First-principles data

the cleavage of the Si–O bond in the Al silicate model cluster SiF$_3$-OAl(OH)$_2$(H$_2$O) by aqueous HF (associative pathway, 3 additional explicit waters, etchant concentration 1 mol/L) was studied in ωB97M-V/SMD//B3LYP-D4 (remark: this method missed its lab check; includes the metal's uptake of water; the metal may hold too few waters; forms with a further bridge, which can be much lower, were left out), where its ΔE(IM3, adduct) relative to separated reactants equals -111.3 kJ mol⁻¹, its E$_{el}$(TS4, H transfer) − E$_{el}$(separated reactants) equals -106.3 kJ mol⁻¹, its IM4 adduct electronic energy relative to the sum of the isolated reactant energies equals -119.7 kJ mol⁻¹, its electronic energy change from the separated reactants to the fifth transition state (silicon–oxygen bond cleavage) equals -77.7 kJ mol⁻¹ and its electronic energy of the post-reaction complex with respect to the separated reactants equals -92.4 kJ mol⁻¹.
the aqueous cleavage of the Si-O bond of Si(OSiH3)F2-OSiH3 (a cluster model of SiO2) by water (2 further explicit waters, in pure water, associative path) was studied in ωB97M-V/SMD//B3LYP-D4 (remark: this method missed its lab check), where its ΔE(IM3, adduct) relative to separated reactants equals -22.0 kJ mol⁻¹, its ΔE$_{el}$(separated reactants → TS4, Si–O scission) equals -16.8 kJ mol⁻¹ and its electronic energy of the post-reaction complex with respect to the separated reactants equals -27.8 kJ mol⁻¹.
the reaction in which H$_2$O$_2$ in water oxidizes the aluminum–phosphorus bond of the AlP model cluster Al(OH)$_2$(H$_2$O)-PH$_2$ (multistep oxidation in 1 M etchant with 3 extra explicit solvent waters) was studied in ωB97M-V/SMD//B3LYP-D4 (remark: this method missed its lab check; includes the metal's uptake of water; the metal may hold too few waters), where its electronic energy of the third intermediate relative to the separated reactants, with the bond whole and a new group other than water on the metal equals -103.2 kJ mol⁻¹ and its electronic energy of the post-reaction complex with respect to the separated reactants equals -485.6 kJ mol⁻¹.